Calculated properties

rutile germanium dioxide (001), 11.6 Å thick / rigid-ion Morse (force field) / γ_surf 2.53 J m-2
wurtzite BeTe in P63mc, (11-20) surface, 12.0 Å film / PBE / E_vac − E_VBM 5.34 eV
chalcopyrite copper aluminum ditelluride (110), 6.4 Å thick / PBE+D4 (remark: doubtful: it includes the strain energy of another functional's geometry) / γ_surf 0.50 J m-2
ordered PdGe0.5Si0.5 (110) in P4/mmm, No. 123, 4.3 Å thick / PBEsol / electron work function 4.65 eV
Na6GeSe in P-6m2, neutral Na vacancy (9-fold site), 24-atom cell, from the pure elements / r2SCAN (remark: doubtful: it includes the strain energy of another functional's geometry) / defect formation enthalpy ΔH_f 0.84 eV
RbAu4In2 in I4/mcm / PBE+D4 / mean density of states in a window of roughly ±0.4 eV centred on E_F 0.330 states/eV per atom
Pt2Mo-type MoNi2 (001), 11.4 Å thick / SevenNet-l3i5 (machine-learned potential) / γ_surf 2.57 J m-2
C in Fd-3m, Si substituting for C, 1 in 32 / PBEsol / unit-cell parameter a 3.612 Å / average nearest-neighbor distance at the 4-coordinate dopant site 1.748 Å / atomic volume change ΔΩ/Ω_0 5.019 %
NbSSe, neutral Se_Nb in a sheet, 36-atom supercell, referenced to the pure elements / PET-MAD-S 1.6 (machine-learned potential) / defect formation enthalpy ΔH_f 4.30 eV
MoS2Se2W in P3m1, No. 156 / rev-vdW-DF2 (remark: doubtful: it includes the strain energy of another functional's geometry) / formation energy referenced to the P-6m2 phases of WMoSe4 and WMoS4 5.716 meV per atom
Na3GdBr6 in R3, neutral Na vacancy (site 3 of 3), 30-atom cell, from the pure elements / MACE-MPA-0 (machine-learned potential) / defect formation enthalpy ΔH_f 2.93 eV
Al2C2Cr3Zr in P3m1, No. 156, vanadium on the Cr site (site 1 of 3), sublattice concentration 1/12 / SevenNet-0 (machine-learned potential) / substitutional energy -0.70 eV
BaSr2Ti2SnO9 in P3m1 / PBEsol / direction-averaged hole mass m_h (harmonic mean) 1.083 m0
AlN6Sc5 (100) in C2/m, No. 12, 19.9 Å thick / PET-MAD-S 1.6 (machine-learned potential) / γ_surf 1.32 J m-2
Se4SnV in C2/m, No. 12 / PBE+D3(BJ) / volume per atom 22.3 Å3/atom
ordered Sn0.5Ge0.5O2 (001) in P2_1/c, No. 14, 10.3 Å thick / PBE / calculated minimum direct energy gap 1.039 eV